Computed values

Task: estimate the rev-vdW-DF2 result for SiH₂CH₂CHCH₂/CoSi(100) with mixed Co/Si termination.
Answer: longest Si-H bond length within the adsorbate 1.77 Å

Task: estimate the rev-vdW-DF2 result for Si₃H₈ on Si-terminated h-MoSi₂(101̄1).
Answer: longest Si-H bond length within the adsorbate 1.51 Å and Si-Si bond length within the adsorbate 2.35 Å